{"formula": "Mo3VS8", "sg": "Cmcm", "xc": "HSE12s", "remark": "doubtful: it includes the strain energy of another functional's geometry", "total-energy difference E − E(ordered Pmm2) [meV atom⁻¹]": 7.422}
{"formula": "CoPtCu5", "sg": "No. 160", "xc": "PBEsol", "D(E) averaged from about 0.2 eV below to about 0.2 eV above E_F [states/eV per atom]": 0.521, "DOS spin polarization near E_F [%]": -35.91, "largest local magnetic moment (spin contribution) [Bohr magnetons]": 1.615}
{"formula": "AgCd2AlTe4", "sg": "No. 121", "xc": "HSE06", "V/N [Å^3/atom]": 33}
{"formula": "PbHgS2", "sg": "No. 156", "case": "under an applied pressure of 2 GPa", "xc": "LDA", "CBM effective mass [m_0]": 0.34}
{"formula": "GaAl4N2P3", "sg": "No. 160", "case": "biaxially strained by +0.8% in the (10-10) plane", "xc": "r²SCAN", "lattice parameter c [Å]": 44.53, "density [g/cc]": 3.010, "average nearest-neighbor distance ⟨d_NN⟩ [Å]": 2.105, "minimum distance from N to its nearest neighbors [Å]": 1.873, "d_max from N to its first coordination shell [Å]": 2.149, "out-of-plane strain ε_⊥ for the (10-10) orientation [%]": -0.595}
{"formula": "Au7In2Ga2", "sg": "No. 12", "case": "under an applied pressure of 5 GPa", "xc": "HSE06", "V/N [Å^3/atom]": 19}
{"formula": "Bi3InS6", "sg": "No. 166", "case": "R-3m ordering, 0% unlike pairs", "xc": "r2SCAN+D3(BJ)", "enthalpy of formation [eV atom⁻¹]": -0.5}
{"formula": "CsCuF6", "sg": "No. 148", "case": "biaxially strained by +1% in the (10-10) plane", "xc": "PBEsol", "strain energy [meV atom⁻¹]": -0.219, "average in-plane stress (σ_xx + σ_yy)/2 (tensile > 0) [GPa]": 0.307}
{"formula": "Na2ScTiSe4", "sg": "No. 10", "xc": "PBEsol+U+SOC", "remark": "doubtful: the run may have ended in a false, metastable or unconverged electronic or spin state", "D(E) averaged from about 0.2 eV below to about 0.2 eV above E_F [states/eV per atom]": 0.425}
{"formula": "Rb2CuAuCl2Br4", "sg": "No. 139", "case": "under an applied pressure of 1.5 GPa", "xc": "GW (G₀W₀@HSE06)", "remark": "doubtful", "calculated direct band gap [eV]": 1.004}
{"formula": "V6C3N", "sg": "No. 146", "case": "in the Ta6C3N lattice", "xc": "r²SCAN", "D(E) averaged from about 0.2 eV below to about 0.2 eV above E_F [states/eV per atom]": 0.834}
{"formula": "Mn4FeIr3", "sg": "No. 139", "xc": "BLYP+SOC", "total magnetic moment per atom [Bohr magnetons per atom]": 1.8}
{"formula": "ferroelectric LiNbO3", "sg": "R3c", "measured": "band gap = 4.2 eV (trigonal, single crystal)", "xc": "LDA", "calculated energy band gap [eV]": 3.6}
{"formula": "Cs2Rb2KCuP2", "sg": "No. 166", "xc": "HSE06", "V/N [Å^3/atom]": 34}
{"formula": "Sr6ZnIn", "sg": "No. 65", "xc": "BEEF-vdW", "enthalpy of formation [eV atom⁻¹]": -0.2}
{"formula": "Mn3N2", "sg": "No. 139", "xc": "PBEsol", "V/N [Å^3/atom]": 9}